First-principles data

According to DFT (r2SCAN), BiSn3Rh4La2 (No. 115) has a real dielectric function ε1(633 nm) of -0.31 and an absorptive part ε2 of the complex permittivity for 633 nm light of 12.